{"compound": "CuGa2O4", "space_group": "I41/amd", "method": "r²SCAN+rVV10", "ΔH_f [eV per atom]": -1.70, "measured": "CuGa2O4 (Fd-3m): formation enthalpy = -1228 kJ/mol, or -1.8182 eV/atom (298 K)"}
{"compound": "Zr4GeN2", "space_group": "Cmcm", "method": "r2SCAN", "ΔH_f [eV per atom]": -1.42}
{"compound": "CoSrOSe", "space_group": "P63mc", "method": "r²SCAN+rVV10", "ΔH_f [eV per atom]": -1.77}
{"compound": "wurtzite-stannite HgCu2GeS4", "space_group": "Pmn21", "method": "r²SCAN+rVV10", "ΔH_f [eV per atom]": -0.38}
{"compound": "RuTe8S7O32", "space_group": "P1", "method": "r2SCAN", "ΔH_f [eV per atom]": -1.00}
{"compound": "YSbSe3", "space_group": "Pnma", "method": "r2SCAN", "ΔH_f [eV per atom]": -1.17}
{"compound": "In2AsSe", "space_group": "P-3m1", "system": "no spin", "method": "r²SCAN+rVV10", "ΔH_f [eV per atom]": -0.47}
{"compound": "Sn6In10S21", "space_group": "P1", "method": "r2SCAN", "ΔH_f [eV per atom]": -0.66}
{"compound": "Au5Sn", "space_group": "R32", "method": "r²SCAN+rVV10", "ΔH_f [eV per atom]": -0.02, "measured": "formation enthalpy = -34.8 kJ/mol (ζ′, hcp)"}
{"compound": "Th31Zr", "space_group": "Pm-3m", "method": "r2SCAN", "ΔH_f [eV per atom]": 0.01}
{"compound": "CuV(PO4)2", "space_group": "P21/m", "method": "r²SCAN+U+rVV10", "ΔH_f [eV per atom]": -2.17}
{"compound": "SnGe", "space_group": "F-43m", "method": "r2SCAN", "ΔH_f [eV per atom]": 0.03}
{"compound": "NbCoCa2O6", "space_group": "P21/c", "method": "r²SCAN+U", "ΔH_f [eV per atom]": -2.79}
{"compound": "Mn3Ni2O8", "space_group": "C2/m", "method": "r²SCAN+U+rVV10", "ΔH_f [eV per atom]": -1.66}
{"compound": "ZnCuLa", "space_group": "P-62m", "method": "r2SCAN", "ΔH_f [eV per atom]": -0.26}
{"compound": "Nb2AuSe6", "space_group": "C2/m", "method": "r²SCAN+rVV10", "ΔH_f [eV per atom]": -0.69}